[optB88-vdW//rev-vdW-DF2] single H atom on the Ru(10-15) surface bearing 2.4 MeC(NMe)2 per nm², 1.69 nm² cell, Me-amd: N,N'-dimethylacetamidinate (remark: the same calculation in rev-vdW-DF2 missed its lab check on clean surfaces; the clean surface's cell may differ in width): shift in adsorption energy vs. the clean surface (positive if weaker) = 0.08 eV